r2SCAN gives a thin (100)-oriented layer of intermetallic MgHfBi (~11 Å thick ({110} of the parent tetragonal lattice)) a N(E) within ~0.2 eV of E$_{F}$ of 0.424 states/eV per atom.
PBEsol gives the (010) Ni$_{3}$Sb$_{2}$As$_{2}$ surface (P2$_{1}$/c, No. 14) (15.9-Å-thick slab) an electron work function of 4.69 eV.
PBEsol gives Pb substituting for Ge (next to 6 Fe and 3 Mn) in MnFeGe (P31m) (1 in 9) (remark: doubtful) a net spin magnetisation per cell of 41.61 Bohr magnetons.
HISS predicts that the (001) surface of NbCo (Pnma) (10.0 Å film) has a N(E) within ~0.2 eV of E$_{F}$ of 0.497 states/eV per atom.